First-principles data

Formula  Space group  Method  Average distance from V to its 2 nearest neighbors [Å]
YVOSe2  C2/m, No. 12  PBEsol  2.245